| Compound | Space group | System | Theory | Remark | Result |
|---|---|---|---|---|---|
| Ga$_{2}$Al$_{2}$As$_{3}$Sb | No. 8 | neutral V$_\text{Sb}$ defect (site 1 of 2), 48-atom simulation cell | r2SCAN meta-GGA | - | avg. 1NN radial relaxation around the defect (+ outward, − inward) -0.393 angstrom; maximum change in position of a host atom 0.606 angstrom |
| B$_{6}$P$_{2}$AsSb$_{3}$ | No. 156 | neutral V$_\text{Sb}$ defect (site 1 of 3), 48-atom simulation cell | r2SCAN meta-GGA | - | avg. 1NN radial relaxation around the defect (+ outward, − inward) 0.183 angstrom; maximum change in position of a host atom 0.201 angstrom |
| BeNi2Si | P4/mmm | neutral Ni-on-Si antisite, 32-atom cell | r2SCAN meta-GGA | - | avg. 1NN radial relaxation around the defect (+ outward, − inward) 0.011 angstrom; maximum change in position of a host atom 0.087 angstrom |
| Y$_{2}$RuIr$_{3}$Ga$_{4}$ | No. 115 | neutral V$_\text{Ga}$ defect (site 2 of 3), 30-atom simulation cell | r2SCAN meta-GGA | - | avg. 1NN radial relaxation around the defect (+ outward, − inward) -0.717 angstrom; maximum change in position of a host atom 0.725 angstrom |
| NaSr3RuO6 | R-3c | neutral Na vacancy, 44-atom cell | r2SCAN meta-GGA | not the ground state | avg. 1NN radial relaxation around the defect (+ outward, − inward) 0.048 angstrom; maximum change in position of a host atom 0.076 angstrom |
| Sc$_{3}$Si$_{5}$ | No. 1 | neutral V$_\text{Sc}$ defect (8-fold site), 32-atom simulation cell | r2SCAN meta-GGA | - | avg. 1NN radial relaxation around the defect (+ outward, − inward) -0.097 angstrom; maximum change in position of a host atom 0.185 angstrom |
| Ca$_{3}$MgPd$_{8}$ | No. 1 | neutral V$_\text{Ca}$ defect (next to 3 Ca, 1 Mg and 12 Pd), 36-atom simulation cell | r2SCAN meta-GGA | - | avg. 1NN radial relaxation around the defect (+ outward, − inward) -0.139 angstrom; maximum change in position of a host atom 1.621 angstrom |
| Ge$_{2}$Si$_{3}$C$_{3}$ | No. 38 | neutral V$_\text{C}$ defect (site 2 of 2), 32-atom simulation cell | DFT (PBEsol) | - | avg. 1NN radial relaxation around the defect (+ outward, − inward) -0.037 angstrom; maximum change in position of a host atom 0.254 angstrom |
| Ca$_{2}$MgZn$_{4}$Al$_{3}$ | No. 115 | neutral V$_\text{Zn}$ defect (site 2 of 3), 30-atom simulation cell | r2SCAN meta-GGA | - | avg. 1NN radial relaxation around the defect (+ outward, − inward) -0.678 angstrom; maximum change in position of a host atom 0.680 angstrom |
| Hf$_{3}$Ti$_{2}$W$_{3}$C$_{4}$ | No. 156 | neutral W$_\text{Hf}$ defect (site 2 of 3), 48-atom simulation cell | r2SCAN meta-GGA | - | avg. 1NN radial relaxation around the defect (+ outward, − inward) -0.061 angstrom |
| Mg$_{2}$Zn$_{3}$S$_{4}$Te | No. 8 | neutral V$_\text{Mg}$ defect (3-fold site), 30-atom simulation cell | r2SCAN meta-GGA | - | avg. 1NN radial relaxation around the defect (+ outward, − inward) -0.114 angstrom; maximum change in position of a host atom 0.301 angstrom |
| WMoSe$_{4}$ | No. 160 | neutral V$_\text{Mo}$ defect, 24-atom simulation cell | r2SCAN+rVV10 | - | avg. 1NN radial relaxation around the defect (+ outward, − inward) -0.041 angstrom; maximum change in position of a host atom 0.050 angstrom |
| V$_{6}$PtGa | No. 200 | neutral v$_\text{Ga}$ defect, 32-atom simulation cell | r2SCAN meta-GGA | - | avg. 1NN radial relaxation around the defect (+ outward, − inward) -0.015 angstrom; maximum change in position of a host atom 0.024 angstrom |
| SrInBi$_{2}$ | No. 123 | neutral V$_\text{In}$ defect, 32-atom simulation cell | r2SCAN meta-GGA | - | avg. 1NN radial relaxation around the defect (+ outward, − inward) -0.056 angstrom; maximum change in position of a host atom 0.157 angstrom |
| Nb$_{4}$AuZnC$_{2}$ | No. 187 | neutral V$_\text{Zn}$ defect, 32-atom simulation cell | r2SCAN meta-GGA | - | avg. 1NN radial relaxation around the defect (+ outward, − inward) -0.018 angstrom; maximum change in position of a host atom 0.067 angstrom |
| C15 ZrFe$_{2}$ | No. 227 | neutral V$_\text{Fe}$ defect, 24-atom simulation cell | DFT (PBEsol) | - | avg. 1NN radial relaxation around the defect (+ outward, − inward) -0.009 angstrom; maximum change in position of a host atom 0.024 angstrom |
| Au$_{12}$Ag$_{3}$Cu | No. 123 | neutral Cu$_\text{Ag}$ defect (site 2 of 2), 32-atom simulation cell | r2SCAN meta-GGA | - | avg. 1NN radial relaxation around the defect (+ outward, − inward) -0.042 angstrom; maximum change in position of a host atom 0.065 angstrom |
| CeNiB$_{4}$ | No. 139 | neutral V$_\text{Ce}$ defect (21-fold site), 24-atom simulation cell | r2SCAN meta-GGA | - | avg. 1NN radial relaxation around the defect (+ outward, − inward) 0.004 angstrom; maximum change in position of a host atom 0.114 angstrom |
| Rb$_{2}$CdPb | No. 63 | neutral V$_\text{Rb}$ defect, 32-atom simulation cell | r2SCAN meta-GGA | - | avg. 1NN radial relaxation around the defect (+ outward, − inward) -0.060 angstrom; maximum change in position of a host atom 0.736 angstrom |
| LiMgFeO$_{3}$ | No. 5 | neutral V$_\text{Li}$ defect, 36-atom simulation cell | r2SCAN meta-GGA | - | avg. 1NN radial relaxation around the defect (+ outward, − inward) 0.087 angstrom; maximum change in position of a host atom 0.134 angstrom |
| Ti$_{2}$TaB$_{6}$ | No. 162 | neutral V$_\text{Ti}$ defect, 54-atom simulation cell | r2SCAN meta-GGA | - | avg. 1NN radial relaxation around the defect (+ outward, − inward) -0.031 angstrom; maximum change in position of a host atom 0.036 angstrom |
| Mg$_{4}$Pd$_{2}$Sn$_{5}$ | No. 10 | neutral V$_\text{Mg}$ defect (next to 4 Pd), 33-atom simulation cell | r2SCAN meta-GGA | - | avg. 1NN radial relaxation around the defect (+ outward, − inward) -0.028 angstrom; maximum change in position of a host atom 0.163 angstrom |
| Ru$_{3}$PtGa$_{4}$ | No. 166 | neutral V$_\text{Ru}$ defect (14-fold site), 32-atom simulation cell | r2SCAN meta-GGA | - | avg. 1NN radial relaxation around the defect (+ outward, − inward) -0.022 angstrom; maximum change in position of a host atom 0.055 angstrom |
| Y$_{4}$CNO$_{2}$ | No. 139 | neutral V$_\text{C}$ defect, 32-atom simulation cell | r2SCAN meta-GGA | - | avg. 1NN radial relaxation around the defect (+ outward, − inward) 0.077 angstrom; maximum change in position of a host atom 0.111 angstrom |